| Crystal | System | Method | Remark | Result |
|---|---|---|---|---|
| indium zinc oxide (amorphous, 1 In per 2 Zn) | O atom (bonded to 3 In and 1 Zn at 1.94 to 2.28 Å), defect-free, quenched sample 5 | r2SCAN with semicore states | such values missed their lab check; a learned potential made the glass | ¹⁷O quadrupole coupling constant (C_Q) -2.96 MHz |
| amorphous In-Zn oxide (In:Zn = 1:5) | O atom (bonded to 3 Zn; to 4 Zn without the defect; 1.63 Å from the defect) at interstitial H (charge +1; as a hydroxyl; nearest metals Zn at 2.3 Å, Zn at 2.4 Å, Zn at 2.8 Å, Zn at 2.8 Å and Zn at 2.8 Å) | r²SCAN | such values missed their lab check; a learned potential made the glass | ¹⁷O quadrupole coupling constant (C_Q) 3.63 MHz; quadrupolar asymmetry parameter ηQ 0.69 |
| gallium zinc oxide (amorphous, 5 Ga per 1 Zn) | O atom (bonded to 1 Ga and 2 Zn; 3.61 Å from the defect) at interstitial H (charge +1; as a hydroxyl; nearest metals Ga at 2.4 Å, Ga at 2.5 Å, Ga at 2.9 Å, Ga at 3.0 Å and Ga at 3.0 Å) | r²SCAN | such values missed their lab check; a learned potential made the glass | ¹⁷O quadrupole coupling constant (C_Q) 5.13 MHz; quadrupolar asymmetry parameter ηQ 0.47 |
| amorphous In-Ga-Zn oxide (In:Ga:Zn = 2:3:1) | O atom (bonded to 3 Ga; 2.59 Å from the defect) at an O vacancy holding one H (charge +1; as H on metal; the missing O was bonded to 2 In and 2 Ga; nearest metals In at 2.1 Å, Ga at 2.2 Å, Ga at 2.4 Å, In at 2.5 Å and Zn at 2.9 Å) | r²SCAN | such values missed their lab check; a learned potential made the glass | ¹⁷O quadrupole coupling constant (C_Q) 5.34 MHz; quadrupolar asymmetry parameter ηQ 0.33 |
| amorphous In-Ga-Zn-O (In:Ga:Zn = 3:2:1) | O atom (bonded to 3 In at 2.08 to 2.16 Å), defect-free, quenched sample 3 | r2SCAN with semicore states | such values missed their lab check; a learned potential made the glass | ¹⁷O quadrupole coupling constant (C_Q) 4.92 MHz |
| amorphous In-Ga-Zn-O (In:Ga:Zn = 10:1:1) | O atom (bonded to 4 In; 3.04 Å from the defect) at an O vacancy (charge 0; the missing O was bonded to 2 In and 1 Ga; nearest metals Ga at 1.5 Å, In at 1.6 Å, In at 2.3 Å, In at 3.2 Å and In at 3.5 Å) | r²SCAN | such values missed their lab check; a learned potential made the glass | ¹⁷O quadrupole coupling constant (C_Q) -1.64 MHz; quadrupolar asymmetry parameter ηQ 0.65 |
| indium zinc oxide (amorphous, 1 In per 1 Zn) | O atom (bonded to 4 Zn; 2.66 Å from the defect) at an O vacancy holding one H (charge -1; as H on metal; the missing O was bonded to 1 In and 2 Zn; nearest metals Zn at 1.7 Å, In at 1.9 Å, Zn at 2.0 Å, Zn at 3.1 Å and Zn at 3.4 Å) | LAK on r2SCAN geometries | such values missed their lab check; a learned potential made the glass; it may ionize in a larger cell; metals trap two of the electrons, and in HSE06 such forms are almost never as stable as charge +1 | ¹⁷O quadrupole coupling constant (C_Q) 2.37 MHz |
| amorphous In-Ga-Zn-O (In:Ga:Zn = 5:1:6) | O atom (bonded to 1 In, 1 Ga and 2 Zn; 2.68 Å from the defect) at an O vacancy holding one H (charge -1; as H on metal; the missing O was bonded to 2 In and 2 Zn; nearest metals Zn at 1.8 Å, In at 1.9 Å, In at 1.9 Å, Zn at 2.5 Å and Zn at 3.1 Å) | HSE06 on r2SCAN geometries | such values missed their lab check; a learned potential made the glass; the structure isn't a minimum in HSE06; metals trap two of the electrons, and in HSE06 such forms are almost never as stable as charge +1 | ¹⁷O quadrupole coupling constant (C_Q) 2.31 MHz |